Calculated properties

At the LAK on r²SCAN geometries level, an O atom (bonded to 1 In, 1 Ga and 2 Zn; to 1 In, 1 Ga and 1 Zn without the defect; 2.59 Å from the defect) at an O vacancy holding two H (charge 0; as two H on metals; the missing O was bonded to 2 Ga and 1 Zn; nearest metals Ga at 1.9 Å, Zn at 2.1 Å, Ga at 2.5 Å, Ga at 3.1 Å and Zn at 3.4 Å) in InGaZnO4 in the amorphous state (remark: such values missed their lab check; a learned potential made the glass) shows a quadrupole coupling C_Q of ¹⁷O of 3.57 MHz.